Simulation summary

With DFT-PBE, we obtain for CoAg2Al3 (P3m1, #156) (-3% uniaxial strain along [1-100]) a net spin moment of 0.09 μ_B/atom. With DFT (LDA), we obtain for CsCl-type ruthenium monosilicide (remark: doubtful) an electronic DOS in a window of about ±0.2 eV centered on the Fermi energy of 0.128 states/eV per atom. Calculations on a sheet of SnNb2Te6 with DFT-PBEsol yield an electron work function of 4.73 eV. With DFT-PBEsol, we obtain for MnCd2Al (Fm-3m, #225) a computed band-gap energy of 0.00 eV. With hybrid DFT (HSE06), we obtain for TaVO4 (P2/m, #10) (remark: not the ground state) a maximum site-projected spin moment of 1.547 μB. Calculations on Ag4CuAl5 (P-6m2, #187) (-2.25% uniaxial strain along [0001], other dimensions held) with DFT-PBEsol yield a mean distance to the closest neighbouring atom of 2.668 Å, a shortest Cu–neighbor distance in the first coordination shell of 2.519 Å and a distance from copper to the furthest atom in its first coordination sphere of 2.519 Å. Calculations on CoVTe4 (Cmmm, #65) with DFT (LDA) yield an electronic DOS in a window of about ±0.2 eV centered on the Fermi energy of 0.999 states/eV per atom. Calculations on Ca3BN2Br3 (R32, #155) with DFT (LDA) (remark: doubtful: it includes the strain energy of another functional's geometry) yield an E_form of -2.04 eV atom⁻¹. With DFT (r2SCAN), we obtain for AgCuCr3O7 (Fmmm, #69) a maximum site-projected spin moment of 2.480 μB. With PBE+D3(BJ), we obtain for ordered Cd0.5Hg0.5S (P-4m2, #115) a bulk modulus K of 58 GPa. Calculations on NbWO4 (Cmmm, #65) (+3.6% biaxial strain in the (001) plane) with DFT (r2SCAN) yield an electronic DOS in a window of about ±0.2 eV centered on the Fermi energy of 0.488 states/eV per atom. In experiments on BN (P63mc), the density is 3.48 g/cm³ (wurtzite, 300 K) and a = 2.55 Å (wurtzite, 300 K). Calculations on w-boron nitride with rev-vdW-DF2 yield a density of 3.464 g/cm3, a mean distance to the closest neighbouring atom of 1.565 Å, a unit-cell parameter a of 2.551 Å, a length of lattice vector c of 4.221 Å and a shortest B nearest-neighbor distance of 1.565 Å.